Calculations on interstitial Ag in Mg3CdTe4 [P-43m] (an ordered alloy) with DD-RSH-CAM (remark: a lower state may be missing; the guest may have taken a host atom's site; this method missed its lab check) yield a lowest value of q among the stable charge states of -1 e.
Calculations on a Si dopant on a Pb site in antiferroelectric lead zirconate (lattice site 4g, 4 bonds to O averaging 2.50 Å) with r2SCAN with HSE06 band edges (remark: a charge may not be stable; a lower state may be missing; the carriers may be the host's own) yield a lowest value of q among the stable charge states of -2 e.
Calculations on an Au dopant on an Al site in ordered AlSb0.5As0.5 [P-4m2, no. 115] (chemically ordered alloy) with HSE06 (remark: a charge may not be stable) yield a lowest value of q among the stable charge states of -2 e.
Calculations on a Re dopant on a Si site in Si2CN4 (silicon carbodiimide nitride) [Aea2, no. 41] with DD-RSH-CAM (remark: the carriers may be the host's own; a charge may not be stable) yield a lowest value of q among the stable charge states of -4 e.
With DD-RSH-CAM, we obtain for Fe on B's site in Al7BN8 [Cm] (an ordered alloy) (remark: the carriers may be the host's own; a charge may not be stable; this method missed its lab check) a lowest value of q among the stable charge states of -3 e.
Calculations on Au in an interstitial position in gallium antimonide-I with DD-RSH-CAM (remark: a lower state may be missing; a charge may not be stable; this method missed its lab check) yield a lowest value of q among the stable charge states of -1 e.
Calculations on Ni on Al's site in luzonite Ga3AlAs4 [P-43m] (an ordered alloy) with HSE06 (remark: a charge may not be stable; this method missed its lab check) yield a lowest value of q among the stable charge states of -2 e.
With HSE06, we obtain for a Sn dopant on an Al site in ordered In0.25Al0.75As [P-43m, no. 215] (chemically ordered alloy) (remark: a lower state may be missing; a charge may not be stable; a further charge may be stable; this method missed its lab check) a lowest value of q among the stable charge states of -1 e.
Calculations on Re on Ti's site in cubic SrTiO3 [Pm-3m] with r2SCAN with HSE06 band edges (remark: a charge may not be stable; a further charge may be stable) yield a lowest value of q among the stable charge states of -3 e.